Computed values

- ScInN2, (11-20) film, about 8 Å thick ({110} on the underlying cubic axes), with P for the outermost N: PBEsol average nearest-neighbor distance 2.255 Å, height difference Δz between the highest and lowest atoms 7.840 Å, nearest-neighbour distance from a substitution site to the rest of the slab 2.395 Å
- GeSi5N8 (I-4), Sb substituting for Si (site 2 of 2), 1 in 10: PBEsol0 calculated largest spacing between adjacent energy levels near the Fermi level 2.162 eV, calculated HOMO-LUMO gap 0.000 eV